First-principles data

## MgCoGe2N4 (Cm)
DFT-LDA results
density of states at the Fermi level: 0.604 states/eV per atom
spin polarisation near the Fermi level: -70.82 %
largest spin moment on one atom: 1.791 μB

## LiAsO3 (lithium metaarsenate) (R3m)
SevenNet-l3i5+D3(BJ) (machine-learned potential) results
remark: doubtful: it relaxed to a cell whose proportions differ from the given one's by over 8%; without LO-TO splitting
top optical phonon: 760 cm-1